Calculated properties

pristine monoclinic HfO2(-111), surface Hf atom (bonded to 5 O, and to N of the adsorbate; 1.1 Å below the adsorbate-free surface's top heavy atom) beside the adsorbed product of the step Hf(NMe2)3* → Hf(NMe2)2* + NMe2* (earlier: Hf(NMe2)4 dissociates at its bond to NMe2), coverage 0.76 per nm² by r2SCAN ΔSCF on r2SCAN+rVV10 geometries (remark: its lab check passed, but had no case like this; the product may have lower forms; less sure for a transition metal in a compound) -> Hf 4f7/2 relative binding energy (substrate line set to zero) -0.03 eV, Hf 4f7/2 core-level shift excluding final-state screening, relative to the same line of the substrate -0.04 eV, final-state (screening) contribution to the Hf 4f7/2 binding energy shift from the substrate line 0.01 eV